1. VMo₂TaS₈ in No. 44, point defect Vac_S⁰ (site 3 of 4), 24-atom simulation cell: PBEsol+DMFT largest lasting moment of a d shell in the paramagnet 0.770 μB, largest instantaneous moment of a d shell 1.904 μB
2. Li2Y2IBr7 in Cm: r²SCAN+D3(BJ) volume 30.3 Å³ per atom
3. (101̄0)-oriented Y₃GeTe₂ surface in No. 164, d_slab = 11.0 Å: LDA (remark: doubtful: it includes the strain energy of another functional's geometry) surface energy 1.24 J/m²
4. (112̄0)-oriented Al₄PAsSb₂ surface in No. 156, d_slab = 10.3 Å: LDA ionization energy 5.19 eV